First-principles data

Crystal; Space group; Case; Theory; Remark; Valence band maximum below the vacuum level [eV]
rhombohedral tin bismuth indium telluride (SnBiInTe4); R3m, No. 160; two-dimensional crystal, 2 layers; rev-vdW-DF2; doubtful; 4.85
In2AlSb2As; Imm2; (100) surface, 8.8 Å film; DFT-PBE; -; 4.64
cubic ZrOS; -; (001)-oriented surface, 5.7 Å film; RPBE; -; 5.43
trigonal ordered GaTe0.5Se0.5; P3m1, No. 156; two-dimensional crystal, 2 layers; HSE06@PBE; -; 5.29